First-principles data

Zr3Bi2Sb [Cmcm, No. 63], [010] axis strained uniaxially by -3%; LDA; electronic density of states near the Fermi level (within about 0.4 eV) 0.664 states/eV per atom
PuCo2Si2 [Fmmm, No. 69]; HSE06; electronic density of states near the Fermi level (within about 0.4 eV) 0.277 states/eV per atom; maximum local spin moment 4.706 Bohr magnetons
LuAu3As2 [C2/m, No. 12], at 7.5 GPa; PBEsol; electronic density of states near the Fermi level (within about 0.4 eV) 0.229 states/eV per atom
ordered Zr0.75Ti0.25Se [Fdd2, No. 43]; SCAN+rVV10; electronic density of states near the Fermi level (within about 0.4 eV) 0.456 states/eV per atom
ScPd2Ni [P4/mmm, No. 123], ↑↓↑↓ spin stacking of (001) planes; PBEsol; electronic density of states near the Fermi level (within about 0.4 eV) 0.944 states/eV per atom; maximum local spin moment 0.000 Bohr magnetons; energy with respect to the ferromagnetically initialized state 0.31 meV per Ni atom
Mo4Ag3O12 [Im-3]; BEEF-vdW; electronic density of states near the Fermi level (within about 0.4 eV) 0.227 states/eV per atom
MnAuZn6 [P4/mmm, No. 123], ↑↓↑↓ spin stacking of (001) planes; PBEsol; electronic density of states near the Fermi level (within about 0.4 eV) 0.369 states/eV per atom; maximum local spin moment 2.907 Bohr magnetons; ΔE vs. FM start 0.64 meV per Mn atom
TiAs4 [Cmmm, No. 65]; HSE06+D3(BJ); electronic density of states near the Fermi level (within about 0.4 eV) 0.299 states/eV per atom
RuGaO4 [P21/c]; r²SCAN; electronic density of states near the Fermi level (within about 0.4 eV) 0.285 states/eV per atom; spin polarization around the Fermi energy 20.06 %; maximum local spin moment 1.810 Bohr magnetons
GaAlNSb [Pmc2_1, No. 26]; HSE06; electronic density of states near the Fermi level (within about 0.4 eV) 0.139 states/eV per atom
HfZrVTe6 [Cm, No. 8], ↑↓↑↓ spin stacking of (001) planes; r²SCAN+D3(BJ); electronic density of states near the Fermi level (within about 0.4 eV) 0.407 states/eV per atom; maximum local spin moment 1.939 Bohr magnetons
Si9C7 [P3m1, No. 156], at 4 GPa; LDA; electronic density of states near the Fermi level (within about 0.4 eV) 0.213 states/eV per atom